Simulation summary

amorphous Si3N4 with 4.3 NH2 and 4.3 NH per 100 Å² of surface, inhibitor layer of benzaldehyde (bound by benzaldehyde + H* → C7H7O*), supercell area of 1.16 nm² | HSE06-D3(BJ)//r2SCAN+rVV10 (remark: r2SCAN+rVV10 missed its lab check on layers' densities and losses; one patch of a glass that a learned potential made; the slab has a lower form; this layer may not form) | saturation coverage θ_sat (filled until no sites remain or further molecules gain over 0.5 eV less than the first): 4.3 molecules per nm²
amorphous SiO2 with 4.1 OH per nm², bis(ethylcyclopentadienyl)ruthenium adsorbed on a full inhibitor layer of HCOOH (bound by HCOOH + OH* → CHO2* + H2O; 4.1 per nm²), 1.45 nm² cell | ωB97M-V//r2SCAN+rVV10 (remark: not checked against measurements; one patch of a glass that a learned potential made; the slab has a lower form) | adsorption energy for molecular (undissociated) adsorption, negative if favourable: -0.95 eV
hydrogen interstitial (H_i) in a-InGaZnO4 quenched at a rate of 3 K/ps, averaged across sites | DD-PBE0 (remark: a learned potential made the glass; not checked against measurements; leaves out levels buried in the valence band, so may be too shallow; some of its traps are shallow in r2SCAN, and may ionise in a larger cell) | filled Kohn-Sham defect level relative to the conduction band minimum (charge -1, as a hydroxyl beside two trapped electrons): -1.70 eV
hafnium-doped R3m InGaZnO4 with a dopant concentration of 3.1×10²¹ cm⁻³ (25% of the gallium sites), Ga and Zn on separate crystal planes, periodically arranged neutral dopants, cell fixed to the undoped r2SCAN one, spin-orbit interaction omitted | LAK on r2SCAN geometries (remark: not checked against measurements; the Fermi level is uncertain) | ε_F − ε_c: 1.888 eV
H2O2 on hydroxylated monoclinic HfO2(-111) with 2.3 terminal and 2.3 bridging OH per nm², non-dissociative adsorption, θ = 0.76 nm⁻² | r2SCAN+rVV10 (remark: not checked against measurements) | adsorption energy, defined as E(adsorbate/surface) − E(surface) − E(free adsorbate): -1.59 eV
the aqueous cleavage of the Si-N bond of Si(OH)2-NH in the ring Si(OH)2NH(SiH2NH)3 (a cluster model of silicon nitride) by F⁻, 3 further explicit waters, etchant at 1 mol/L, associative path | ωB97M-V/SMD//B3LYP-D4 (remark: this method missed its lab check; the change with temperature is unreliable; ωB97M-V's Si-N barriers are far below those from measured etch rates) | ΔG‡ at 80 °C (maximum rise in G from the reactants or any prior minimum): 88.4 kJ/mol | log10 of the pseudo-first-order Eyring rate constant per bond in s⁻¹ at 80 °C and 1 mol/L etchant: -0.2
wurtzite-structure GaN with 4.17% of its cation sites occupied by Lu, relaxed lattice parameters and positions (zero stress), one Ga46Lu2N48 SQS, no configurational averaging | r2SCAN+rVV10 | average Born effective charge of Ga perpendicular to the c axis: 2.64 e | mean Z*_33 of Ga (3 ∥ c): 2.77 e | average Born effective charge of Lu perpendicular to the c axis: 2.81 e | mean Z*_33 of Lu (3 ∥ c): 3.11 e | average Born effective charge of N perpendicular to the c axis: -2.65 e | mean Z*_33 of N (3 ∥ c): -2.79 e
zinc-blende InAs (space group F-43m), vacancy on As's site, charge +3, no free-carrier scattering | HSE06 (partly with r2SCAN force constants) + T-matrix and Boltzmann transport (remark: the same calculation in r2SCAN missed its lab check on dopants that give free carriers; the defect's scattering is probably a little low; a lower structure may have been missed; this charge state may not be the stable one) | critical defect concentration for a 10% drop in κ_L at room temperature: 2e+18 cm⁻³ | critical defect concentration for a 50% drop in κ_L at room temperature: 3.3e+19 cm⁻³
cubic diamond (carbon), N interstitial (N_i), charge 0, spin 1/2, about C2v symmetry, nucleus: C with 4 C at 1.56 to 1.60 Å, 2.54 Å from the atom with the most spin, mean of 2 alike | r2SCAN on HSE06 geometries (remark: in a test radical the isotropic part was over 25% off the all-electron value) | ¹³C Fermi contact term a: 10.2 MHz | ¹³C anisotropic hyperfine parameter b (A∥ = a + 2b): 0.94 MHz
reaction tmm* → CH2C(CH)CH2* + H* on Ru(10-15), tmm: trimethylenemethane | optB88-vdW//rev-vdW-DF2 (remark: not checked against measurements) | Δ_rE for separately adsorbed species: -0.13 eV
amorphous ternary oxide containing indium and zinc in a mole ratio of 1 to 1, Zn atom (bonded to 4 O; 2.80 Å from the defect) at interstitial H (charge -1; as H on metal; nearest metals In at 1.8 Å, Zn at 1.9 Å, In at 2.5 Å, In at 2.8 Å and Zn at 2.8 Å) | HSE06 on r2SCAN geometries (remark: such values missed their lab check; a learned potential made the glass; usually not the lowest form at this charge) | ⁶⁷Zn quadrupolar coupling constant C_Q: 11.5 MHz
tetragonal germanium dioxide, Al–H defect pair (Al_Ge–H_i), ground-state structure at each charge state q | r2SCAN (remark: not checked against measurements) | relaxation volume in charge state 0: 2.0 Å3 | slope of the defect formation energy versus biaxial strain in the (001) plane (tensile positive) for charge state 0: -58 meV/% | strain derivative of the defect formation energy for uniaxial stress along [100] (tensile strain positive), charge state 0, minimum over defect orientations: -52 meV/% | rate of change of the formation energy with uniaxial-stress tensile strain along [100], q = 0, highest value over orientations: 21 meV/%
bare Mo(110) surface, reaction Mo(PhEt)2 → C16H19Mo* + H* (by C-H scission; Mo(PhEt)2 = bis(ethylbenzene)molybdenum) at a full inhibitor layer of aniline (bound by aniline → C6H6N* + ½ H2; 2.6 per nm²), supercell area of 1.54 nm² | r2SCAN+rVV10 (remark: a spectator ligand has slipped on or left its metal; an unconfirmed saddle; the inhibitors move aside, over an unknown barrier) | reacting C-H distance at the transition state: 1.33 Å | reacting H-Mo distance at the transition state: 1.92 Å | reacting C-Mo distance at the transition state: 2.38 Å
reactant complex of the gas-phase reaction HfCpCl3 + cyclo[NHSiH2NHSiH2] → Hf(cyclo[NSiH2NHSiH2])Cl3 + CpH, singlet; second reactant: a molecular model of a silazane ring of two Si; surface modeled: silicon nitride | PBE0-D3(BJ)//ωB97X-D3(BJ) (remark: not checked against measurements; a structure keeps a stray imaginary mode) | enthalpy minus the summed enthalpies of the isolated reactants, all at 298 K: -51.6 kJ/mol
a-Al2O3 slab with 7.2 surface OH per nm², reaction O-H* + WCl5 → O-WCl4* + HCl at a full inhibitor layer of aniline (bound by aniline + OH* → C6H6N* + H2O; 4.5 per nm²), less one molecule per cell,, supercell area of 1.11 nm² | rev-vdW-DF2//r2SCAN+rVV10 (remark: not checked against measurements; a surface atom is drawn up, over an unknown barrier; an unconfirmed saddle; one patch of a glass that a learned potential made; the slab has a lower form) | E_TS relative to the separated reactants: 1.22 eV | activation barrier from the adsorbed state: 1.78 eV | TS energy on the inhibited surface relative to that on the uninhibited surface, each at its best site: 2.43 eV
unsupported (011) nanosheet comprising 8 cationic layers of m-ZrO2 (P21/c), -3% in-plane biaxial strain, unpassivated | HSE06 on r2SCAN+rVV10 geometries (remark: not checked against measurements; the k-mesh can miss a band edge) | two-surface average ionization energy (IE): 7.97 eV | electron affinity averaged over both surfaces: 2.60 eV | calculated E_gap (counting any surface states): 5.37 eV